O vacancy with added F near the Al2O3/4H-SiC(0001) interface, 0.8 Å into the a-Al2O3 from interface 1, (0001) Si face of 4H-SiC in contact with Al2O3; HSE06 (remark: one site in one model; this method missed its lab check); isotropic Al-27 hyperfine coupling of the atom with the most spin (charge state 0) 1044.2 MHz